{"compound": "half-Heusler ZrPdGe", "method": "AMSET (on r²SCAN's bands)", "electron mobility in the cell [cm²/Vs]": 166.8, "μp in the cell [cm²/Vs]": 111.7}
{"compound": "orthorhombic Rb₂SiAs₂", "space_group": "Ibam, #72", "method": "AMSET (on r²SCAN's bands)", "electron mobility in the cell [cm²/Vs]": 13.1, "μp in the cell [cm²/Vs]": 7.8}